First-principles data

Calculations on a (001)-oriented film of CaMgF4 (about 8 Å thick (on the ordered crystal's own axes), with Cl for the outermost F) with GGA-PBEsol yield an average nearest-neighbor distance of 2.064 Å, a vertical distance between the top and bottom atoms of 8.483 Å and a distance from a substituted site to the nearest host atom in the film of 2.393 Å. With optB88-vdW, we obtain for the (010) surface of TaMoN (Cm) (7.3 Å film) a calculated VBM–CBM gap of 0.0 eV.